A (110) film of Au3CuIn2 (about 8 Å thick, with Ga for the outermost In) was studied in GGA-PBEsol, where its avg. NN distance rNN equals 2.711 Å, its z_max − z_min of the atomic positions equals 5.009 Å and its separation between a replacement atom and the closest atom in the rest of the thin film equals 2.659 Å.
tetragonal AgSb in P4/mmm, tetragonal was studied in GGA-PBE, where its average volume per atom equals 22.9 Å3/atom.